Calculated properties

formula & system & functional & remark & result \\
\hline
TaF$_5$ on hydroxylated anatase TiO$_2$(001) with 4.7 terminal OH per nm² & not dissociated, surface concentration 0.78E14 cm-2 & r2SCAN+rVV10 & partly dissociated, with a bond stretched by over 18%; the real surface's reconstruction is left out; a bond of the surface opens & shortest bond from adsorbate F to surface Ti 2.07 Å; shortest bond from adsorbate Ta to surface O 1.82 Å; shortest hydrogen bond (O-H···F, from the surface's H to the acceptor) 2.13 Å; largest change in Ta-F bond length on adsorption 0.339 Å \\
F$_2$ on O-terminated TiN(111), with 1 ML O in the next-layer N sites and 1/3 of the O atoms capped by H & coverage 1.08 per nm², reacted: split into 2 × F (on Ti), 1 F-F bond opened & vdW-DF2 & an idealized termination & shortest bond from adsorbate F to surface Ti 1.84 Å \\